Calculations on GaBP2 (P-4m2, #115) with SevenNet-0 (machine-learned potential) (remark: doubtful: the cell and its end members may not have kept one structure) yield an energy of mixing from BP and GaP in the F-43m structure of 179.4 meV/atom.